Calculated properties

C on O's site next to N on O's site in HfO2 [Pca21] (charge +3, at a 3-fold site of O, C1 symmetry, local vibrational mode: the 2nd highest of 2) was studied in HSE06 at r2SCAN's lattice (remark: its lab check passed, but had no case like this; the structure may be metastable in r2SCAN), where its vibrational frequency in the harmonic approximation equals 910 cm^-1. Within r2SCAN+rVV10, a gain peak (mostly the umbrella of CH3 bonded to Si) in the infrared difference spectrum (after less before, reacting groups only, field normal to the surface, 20 cm-1 line width) of the step Ga(CH3)3(g) → Ga(CH3)2* + CH3* (at two bonded surface atoms (bare Si and bare Si)) on Si(110) covered with hydrogen except at the reacting site (simulation cell of 1.3 nm²) (remark: the product may have lower forms) is found to have a vibrational frequency in the harmonic approximation of 1244 cm^-1. The band of the wag of H bonded to Ru and Si (the higher in wavenumber of 2 such; one mode per cell) at the reacting site before the step SiH3* → SiH2* + H* (earlier: SiH4 dissociates at its bond to H) on adsorbate-free Ru(0001) (simulation cell of 1.0 nm²) was studied in PBEsol (remark: such values missed their lab check in r2SCAN+rVV10; other bonds also changed, which the equation doesn't show), where its vibrational frequency in the harmonic approximation equals 352 cm^-1. Within r2SCAN+rVV10, the band of the bend of OH bonded to two Ir (mixed with the bend of CH bonded to two C and Ru; the higher in wavenumber of 2 such; one mode per cell) at the reacting site after the step RuCp2 → C10H9Ru* + H* (RuCp2 dissociates at a C-H bond of a ring) on Ir(111), with a quarter layer of O in fcc hollows (2×2) (1.0 nm² cell) (remark: such values missed their lab check in r2SCAN+rVV10; the product may have lower forms) is found to have a vibrational frequency in the harmonic approximation of 869 cm^-1. Within r2SCAN+rVV10, a loss peak (mostly the bend of NH bonded to two Si) in the infrared difference spectrum (after less before, reacting groups only, field normal to the surface, 20 cm-1 line width) of the step Ru(chd)(CO)3 → Ru(chd)(CO)2* + CO (chd = 1,3-cyclohexadiene) on β-Si3N4(0001) (NH2: 6.0 nm⁻², NH: 6.0 nm⁻²) (simulation cell of 1.5 nm²) (remark: such values missed their lab check in r2SCAN+rVV10; the product may have lower forms) is found to have a vibrational frequency in the harmonic approximation of 1226 cm^-1. The complex formed by a H interstitial and C at the As position (H_i–C_As) in zincblende boron arsenide (charge -1, C3v symmetry, local vibrational mode: the 2nd highest of 7 found about its light atoms, a bend or wag of H across its bond to B, 2-fold degenerate) was studied in r2SCAN (remark: further local modes may be missing), where its vibrational frequency in the harmonic approximation equals 904 cm^-1 and its harmonic vibrational frequency (64-site supercell, single k-point) equals 915 cm^-1. The complex formed by Na at the Zn position and In at the Zn position (Na_Zn–In_Zn) in zincite (zinc oxide) (charge 0, Cs symmetry, local vibrational mode: the only one, in a phonon gap) was studied in HSE06 at r2SCAN's lattice (remark: its lab check passed, but had no case like this), where its vibrational frequency in the harmonic approximation equals 286 cm^-1. Within r2SCAN+rVV10, the band of the bend of OH bonded to Si (the highest in wavenumber of 3 such; 2 modes per cell) at the reacting site after the step Ge-O-H* + HfCl4 → Ge-O-HfCl3* + HCl (earlier: GeCl4 binds at O-H and loses Cl as HCl, then H2O replaces the grafted group's Cl with OH, releasing HCl (three times)) on SiO2(101) (α-cristobalite, 4.9 single silanols/nm²) (simulation cell of 1.6 nm²) (remark: such values missed their lab check in r2SCAN+rVV10; the product may have lower forms) is found to have a harmonic vibrational frequency (intensity-weighted average) of 1043 cm^-1 and a harmonic vibrational frequency upon H-to-D isotopic substitution of 801 cm^-1. Within PBEsol, the band of the C-C stretch of CH bonded to two C and Ru (mixed with the bend of CH bonded to two C and Ru; scissor of CH2 bonded to two C; one mode per cell) at the reacting site after the step Ru(chd)(CO)3 → Ru(chd)(CO)2* + CO (chd = 1,3-cyclohexadiene) on hydroxylated α-Al2O3(0001) slab bearing 15.3 bridging OH per square nanometer of surface (simulation cell of 1.4 nm²) (remark: such values missed their lab check in r2SCAN+rVV10; the product may have lower forms) is found to have a vibrational frequency in the harmonic approximation of 1420 cm^-1. O on F's site next to interstitial F in CaF2 [Fm-3m] (charge -1, C3v symmetry, local vibrational mode: the 3rd highest of 3, mostly of atoms other than the defect's O and F) was studied in RPBE at r2SCAN's lattice (remark: may lie within the host's longitudinal optical band), where its vibrational frequency in the harmonic approximation equals 450 cm^-1. Within PBEsol, the band of the rock of CH3 bonded to C (mixed with the C-C stretch of CH3 bonded to C; the lower in wavenumber of 2 such; one mode per cell) at the reacting site before the step O-H* + O-SiH2(NEt2)* → (O)2SiH2* + HNEt2 (earlier: SiH2(NEt2)2 binds at O-H and loses NEt2 as HNEt2) on amorphous InGaZnO4 with 6.9 OH per nm² (1.2 nm² cell) (remark: such values missed their lab check in r2SCAN+rVV10; one small patch, and a learned potential made the glass) is found to have a vibrational frequency in the harmonic approximation of 1063 cm^-1. Within r2SCAN, B on Ga's site next to interstitial H in zinc-blende GaAs [F-43m] (charge -1, C3v symmetry, local vibrational mode: the 2nd highest of 4, a bend or wag of H across its bond to B, 2-fold degenerate) is found to have a vibrational frequency in the harmonic approximation of 994 cm^-1, a harmonic vibrational frequency (64-site supercell, single k-point) of 1013 cm^-1 and a harmonic wavenumber with deuterium substituted for the hydrogen atom of the defect of 713 cm^-1. Within HSE06 at r2SCAN's lattice, the complex formed by a F interstitial and Be at the Si position (F_i–Be_Si) in 4H-silicon carbide (4H polytype, charge -1, C1 symmetry, local vibrational mode: the highest of 5, mainly a stretch of C-F) (remark: may lie within the host's longitudinal optical band) is found to have a vibrational frequency in the harmonic approximation of 1042 cm^-1. Within PBEsol at r2SCAN's lattice, the complex formed by a Si vacancy and C at the Si position (V_Si–C_Si) in zincblende Si0.5Ge0.5 (an ordered alloy, charge -1, Cs symmetry, local vibrational mode: the 2nd highest of 3) (remark: the ground state's spin is unsure; the cell may be too small) is found to have a harmonic vibrational frequency (64-site supercell, single k-point) of 518 cm^-1. Within HSE06 at r2SCAN's lattice, the complex formed by a F interstitial and Ca at the Ga position (F_i–Ca_Ga) in wurtzite gallium nitride [P63mc] (charge -2, Cs symmetry, local vibrational mode: the highest of 8 found about its light atoms, mostly of atoms other than the defect's F) (remark: further local modes may be missing) is found to have a vibrational frequency in the harmonic approximation of 821 cm^-1. The complex formed by O at the Se position and O at the Se position (O_Se–O_Se) in 2H-tungsten diselenide (2H polytype, at the measured lattice, charge 0, D3h symmetry, local vibrational mode: the highest of 4, shared by the defect's O and O) was studied in PBEsol, where its vibrational frequency in the harmonic approximation equals 658 cm^-1.